Computed values

With r²SCAN, we obtain for Ar_{i} migration in AlCTi2 (P6_3/mmc) (on the way Ar takes a site of Al and pushes that atom out, at the highest saddle for diffusion within the (001) plane, Ar next to 2 Ti and 3 Al, host Al displaced off the lattice sites) a d_min(Ar-Ti) of 2.51 Å, a d_min(Ar-Al) of 2.87 Å and a d(Ar–V_Al) with the vacancy at the nearest ideal Al site of 0.89 Å.

Calculations on the band of the umbrella of CH3 bonded to C (mixed with the antisymmetric deformation of CH3 bonded to C; the higher in wavenumber of 2 such; one mode per cell) at the reacting site after the step ZnEt2 → ZnEt* + Et* on adsorbate-free Mo(110) (1.1 nm² per periodic cell) with PBEsol (remark: such values missed their lab check in r2SCAN+rVV10; the product may have lower forms) yield a harmonic wavenumber of 1560 1/cm.